First-principles data

At the LDA level, ordered HfSe0.5Te1.5 (No. 156) shows a near-Fermi-level density of states (DOS, window half-width ≈ 0.2 eV) of 0.305 states/eV per atom.

At the revTPSS level, AlBNSb (No. 156) shows a near-Fermi-level density of states (DOS, window half-width ≈ 0.2 eV) of 0.262 states/eV per atom.

According to PBEsol, TiVMoN3 (No. 156) (under 3 GPa pressure) has a near-Fermi-level density of states (DOS, window half-width ≈ 0.2 eV) of 0.517 states/eV per atom.

At the LDA level, Sr2CrGeO6 (Fm-3m) (on the lattice of Sr2CrSnO6) shows a near-Fermi-level density of states (DOS, window half-width ≈ 0.2 eV) of 0.413 states/eV per atom, a spin polarization around the Fermi energy of 100 % and a largest on-site spin moment of 1.981 μB.

According to PBEsol, a two-dimensional structure of TaWSe4 (+4.8% uniaxial strain along the shortest lattice vector) has a near-Fermi-level density of states (DOS, window half-width ≈ 0.2 eV) of 0.470 states/eV per atom.

At the PBEsol level, Li2PdAl (No. 216) shows a near-Fermi-level density of states (DOS, window half-width ≈ 0.2 eV) of 0.365 states/eV per atom, a mean Fermi speed of 8.567 10⁵ m/s, a direction-averaged Drude plasma frequency of 7.439 eV and a bulk resistivity × MFP, directional mean of 8.206 10⁻¹⁶ Ω m².

According to LDA, Ti3NiSi4 (Pm) (+1.5% uniaxial strain along [001]) has a near-Fermi-level density of states (DOS, window half-width ≈ 0.2 eV) of 0.534 states/eV per atom, an E_strained − E_unstrained of 0.692 meV per atom and a tension-positive uniaxial stress of 0.748 GPa.

At the vdW-DF-cx level, Ga2NP (No. 187) (lattice fixed to that of Al2NP) (remark: doubtful) shows a near-Fermi-level density of states (DOS, window half-width ≈ 0.2 eV) of 0.075 states/eV per atom.

According to PBE+SOC, Ag3Se2 (No. 113) (lattice fixed to that of Cu3Se2) has a near-Fermi-level density of states (DOS, window half-width ≈ 0.2 eV) of 0.636 states/eV per atom.

At the GFN1-xTB (tight binding) level, MoNbS3Se (No. 6) shows a near-Fermi-level density of states (DOS, window half-width ≈ 0.2 eV) of 0.785 states/eV per atom, a Hill-averaged shear modulus G_H of 29.52 GPa, an isotropic Young's modulus in the Voigt–Reuss–Hill (VRH) scheme of 75.69 GPa and a ν (Hill average) of 0.282.

According to PBEsol, Ti4C3 (No. 166) has a near-Fermi-level density of states (DOS, window half-width ≈ 0.2 eV) of 0.743 states/eV per atom.

At the PBE level, NbMo (No. 221) (lattice fixed to that of TaNb) shows a near-Fermi-level density of states (DOS, window half-width ≈ 0.2 eV) of 0.687 states/eV per atom and a mean Fermi speed of 7.216 10⁵ m/s.

At the PBEsol level, CrAu7 (Fm-3m) shows a near-Fermi-level density of states (DOS, window half-width ≈ 0.2 eV) of 0.317 states/eV per atom, a spin polarization around the Fermi energy of -19.91 % and a largest on-site spin moment of 3.683 μB.

At the PBE level, Pb2NbZrO6 (Fm-3m) (+0.5% uniaxial strain along [110]) shows a near-Fermi-level density of states (DOS, window half-width ≈ 0.2 eV) of 0.404 states/eV per atom, an E_strained − E_unstrained of 0.124 meV per atom and a tension-positive uniaxial stress of 0.467 GPa.

At the rev-vdW-DF2 level, Ti4CN (No. 119) (+1% (001) biaxial strain, out-of-plane dimension fixed) shows a near-Fermi-level density of states (DOS, window half-width ≈ 0.2 eV) of 0.547 states/eV per atom.

At the PBE level, MoAl (Cmmm) shows a near-Fermi-level density of states (DOS, window half-width ≈ 0.2 eV) of 0.567 states/eV per atom and a mean Fermi speed of 6.615 10⁵ m/s.